First-principles data

Ta$_2$NbCo$_2$Cu (No. 139) was studied in DFT (PBEsol), where its density of states within about 0.4 eV of the Fermi level equals 1.009 states/eV per atom, its highest zone-centre vibration of the computed cell equals 230.4 cm⁻¹ and its energy of mixing from Ta3Co2Cu and Nb3Co2Cu in the P4/mmm structure equals -4.926 meV/atom.
NbCo4Al (F-43m) was studied in WC, where its density of states within about 0.4 eV of the Fermi level equals 1.249 states/eV per atom, its spin polarisation near the Fermi level equals -2.98 % and its largest spin moment on one atom equals 0.059 μB.
WTiMo2Se8 (Imm2) was studied in HSE06 hybrid DFT, where its density of states within about 0.4 eV of the Fermi level equals 0.200 states/eV per atom.
A neutral Al vacancy (next to 6 Al and 8 Sc) in Sc4IrAl3 (Pmmm) (32-atom cell) was studied in HISS, where its density of states within about 0.4 eV of the Fermi level equals 0.305 states/eV per atom.
Within DFT (PBEsol), a Cu-for-Co substitution in CoSn$_2$ (No. 140) (sublattice concentration 1/8) is found to have a density of states within about 0.4 eV of the Fermi level of 0.521 states/eV per atom.
Within BEEF-vdW, YCoGa (No. 157) is found to have a density of states within about 0.4 eV of the Fermi level of 0.864 states/eV per atom.
Within vdW-DF2, ZrIr$_3$Ge$_4$ (No. 6) is found to have a density of states within about 0.4 eV of the Fermi level of 0.491 states/eV per atom.
Within vdW-DF3-opt2, a neutral Te vacancy (site 2 of 3) in Ba$_2$AlTe$_4$ (No. 11) (periodic cell with 28 atoms) (remark: doubtful: the cells may differ in a second way, such as a distortion that only some of them made, so their differences needn't come from the stated change) is found to have a density of states within about 0.4 eV of the Fermi level of 0.041 states/eV per atom.
A Ta-for-Zr substitution (site 3 of 3) in HfZr$_5$P$_6$ (No. 12) (sublattice concentration 1/15) was studied in r2SCAN+SOC, where its density of states within about 0.4 eV of the Fermi level equals 0.496 states/eV per atom.
A neutral Au-on-Si antisite in Au5SiSb (P4/mmm) (28-atom cell) was studied in DFT (PBEsol), where its density of states within about 0.4 eV of the Fermi level equals 0.294 states/eV per atom.
Within DFT (PBEsol), a Hf-for-Zr substitution in Zr$_2$Fe$_3$Si (No. 194) (doped with 8.33% hafnium) is found to have a density of states within about 0.4 eV of the Fermi level of 0.697 states/eV per atom, a spin polarisation near the Fermi level of -13.31 %, a net spin moment of the cell of 23.15 μB and a largest spin moment on one atom of 1.555 μB.
Within mBEEF, a Lu-for-Nb substitution in Nb$_4$O$_5$ (No. 137) (sublattice concentration 1/16) is found to have a density of states within about 0.4 eV of the Fermi level of 0.280 states/eV per atom.